Computed values

compound	functional	remark	inverse interfacial capacitance density at fixed ionic positions [m²/F]	EOT adder in the frozen-ion approximation [Å]
SiO2(001) (I-42d) (distorted by relaxation)/bcc W(100) interface	r2SCAN+rVV10	carriers leaked into the film; an idealized interface; this method failed its lab check	-2.8	-1.0
P4/nmm LaOF(001) on monolayer MoS2	r2SCAN+rVV10	an idealized interface; this method failed its lab check	8.6	3.0
orthorhombic Si2N2O(110)/cubic TaC(100) interface	r2SCAN+rVV10	an idealized interface; this method failed its lab check	-1.6	-0.6
P31c Si3N4(10-10) on Im-3m Nb(110)	r2SCAN+rVV10	an idealized interface; this method failed its lab check	-1.3	-0.4
c-BN(110)/fcc Ag(110) interface	r2SCAN+rVV10	an idealized interface; this method failed its lab check	-1.0	-0.3
tetragonal Zr3GeO8(101)/hexagonal WN(0001) interface	r2SCAN+rVV10	an idealized interface; this method failed its lab check	-1.7	-0.6
orthorhombic CaZrO3(100)/rutile IrO2(100) interface	r2SCAN+rVV10	an idealized interface; this method failed its lab check	0.9	0.3
monoclinic Ta2O5(100)/fcc Pt(111) interface	r2SCAN+rVV10	an idealized interface; this method failed its lab check	-0.9	-0.3
cubic HfO2(110) (distorted by relaxation)/fcc Cu(110) interface	r2SCAN+rVV10	an idealized interface; this method failed its lab check	0.0	0.0
orthorhombic AlGaN2(010)/hexagonal Ti(10-11) interface, which rearranged	r2SCAN+rVV10	an idealized interface; this method failed its lab check	-1.1	-0.4
tetragonal HfO2(100) (distorted by relaxation)/rutile IrO2(100) interface	r2SCAN+rVV10	an idealized interface; this method failed its lab check	2.3	0.8
trigonal SiO2(10-10)/cubic Ir(111) interface	r2SCAN+rVV10	an idealized interface; this method failed its lab check	-3.3	-1.1